DFT results

At the GGA-PBEsol level, CoNiSi₂(101̄) surface [P2₁] (spin polarisation off) shows a work function of 4.8 eV.
According to r²SCAN, RbCuThSeS₂ [Cmcm] has a formation energy of -1.6 eV/atom.
According to r2SCAN+rVV10, KHf₃N₄ [R3̄m] has a surface energy of the lowest termination of the easiest face of 0.76 J/m² and a work function of the lowest termination of the easiest face of 2.64 eV.
According to r²SCAN, CsK₃Mg₄F₁₂ [Cmcm] has a shear modulus of 37 GPa and a Young's modulus of 93 GPa.